## monolayer of NbOCl$_{2}$ isostructural with NbOI$_{2}$, at +4% strain along the metal-oxygen chain axis with the other axis held, relaxed from a polar start
r2SCAN+rVV10 results
remark: not checked against measurements
lattice constant along the metal-oxygen chain axis: 4.020 Å
lattice constant along the halogen-bridged axis: 6.680 Å
geometric thickness (between the outermost planes of atomic centers): 3.88 Å
metal dimerization (long minus short metal-metal distance across the halogen bridges): 0.818 Å
2D in-plane polarization P$_{in}$: 239 pC/m
effective charge from the dipole moment per metal atom divided by its polar displacement: 8.5 e